Simulation summary

[DFT-PBE] CsSr2AsI2 in No. 187: directionally averaged hole effective mass (harmonic mean) = 0.731 m₀, VRH shear modulus G = 11.95 GPa, aggregate Young's modulus Y (VRH) = 30.06 GPa, elastic constant C11 = 35.77 GPa, elastic constant C12 = 15.40 GPa
[r²SCAN+rVV10] Be3ZnO4 in No. 121: computed direct band gap = 5.147 eV
[r²SCAN+D3(BJ)] AlB3N3As in No. 25: cell volume per atom = 12 Å^3/atom
[DFT-PBE] ordered PbGe0.6Si0.4 in No. 8: mean bond length between the Pb site and its 4 nearest neighbours = 2.811 Å
[PBE+D4] In2GaAs3 in No. 119, +1.2% biaxial strain in the (001) plane: elastic strain energy = 1.884 meV atom⁻¹, mean in-plane stress σ∥ (positive = tensile) = 0.902 GPa
[revPBE] cubic BaFeO3 in No. 221, no spin (remark: doubtful: it includes the strain energy of another functional's geometry): energy relative to the ferromagnetically initialized state = 1139 meV per Fe atom
[DFT (r2SCAN)] ordered Hf0.75Zr0.25N in No. 12, +3% uniaxial strain along [010], other dimensions held: computed energy gap = 0.0 eV
[r²SCAN+rVV10] ordered In0.5Ga0.5Te in No. 186: computed direct band gap = 0.522 eV
[DFT (r2SCAN)] Cu4InBi in No. 187, at 12 GPa: change in cell volume = -10.23 %
[PET-OMat-S (machine-learned potential)] HfSiC2 in P3m1: lowest zone-center optical phonon frequency (negative if imaginary) = 25.56 cm-1
[PBE+D2] ScGe2SbTe5 in No. 156, -0.5% uniaxial strain along [11-20] (remark: doubtful): electron effective mass = 0.56 m₀
[DFT (LDA)] Sb4Te3Se3 in Cm: minimum first-shell coordination distance d_min of Te = 2.958 Å, d_max from Te to its first coordination shell = 3.426 Å
[PET-MAD-S 1.6 (machine-learned potential)] Tl2BC2 in No. 139: VRH shear modulus G = 26.57 GPa, aggregate Young's modulus Y (VRH) = 69.70 GPa, elastic constant C11 = 120.2 GPa, elastic constant C12 = 31.42 GPa, elastic constant C13 = 26.67 GPa, elastic constant C33 = 146.1 GPa
[DFT-PBEsol] ZrTa2NbN4 in No. 65, at 1.5 GPa: D(E) averaged from about 0.2 eV below to about 0.2 eV above EF = 0.383 states/eV per atom
[DFT-PBEsol] tetragonal Ruddlesden–Popper La4Ni3O10, +0.8% biaxial strain in the (001) plane (remark: doubtful): net spin moment = 0.0 μB/atom
[DFT (LDA)] Al7Ga2P3As6 in No. 8, -4.5% uniaxial strain along [100]: electron effective mass = 0.35 m₀
[SevenNet-l3i5 (machine-learned potential)] LaSi2TaO8 in No. 119: elastic constant C44 = 49.97 GPa, Poisson's ratio (Voigt–Reuss–Hill average) = 0.340, polycrystalline longitudinal elastic wave velocity vl = 6.614 km/s, polycrystalline transverse sound velocity = 3.255 km/s, ΘD (elastic) = 474.8 K
[HSE06@PBE] Cd3MgS2Se2 in No. 35: computed energy gap = 2.1 eV
[GFN1-xTB (tight binding)] zinc-blende CuBr: K0 = 51 GPa [expt.: bulk modulus 39 GPa (zincblende)]
[PET-MAD-S 1.6 (machine-learned potential)] Y2AlAs3 in No. 187: elastic constant C11 = 138.0 GPa, elastic constant C12 = 41.96 GPa, elastic constant C13 = 36.64 GPa, elastic constant C33 = 184.1 GPa, elastic constant C44 = -171.0 GPa
[DFT (r2SCAN)] SrRuO3 in No. 140: net spin moment = 0.4 μB/atom [expt.: SrRuO3 (orthorhombic perovskite, Pnma): saturation moment per atom 0.28 μB]
[SCAN] Mg4ZnS2Te3 in No. 160: directionally averaged hole effective mass (harmonic mean) = 0.392 m₀
[DFT-PBEsol] Ag2CoAl in No. 123, at 4 GPa: a-axis length = 3.743 Å, c lattice constant = 3.964 Å, density ρ = 9.019 g/cm3, mean NN distance = 2.647 Å, minimum first-shell coordination distance d_min of Al = 2.647 Å, d_max from Al to its first coordination shell = 2.726 Å
[PET-OMAD-S (machine-learned potential)] PbSrTi2O6 in No. 123 (remark: without LO-TO splitting): highest phonon wavenumber at q = 0 (without LO–TO splitting) = 770 cm-1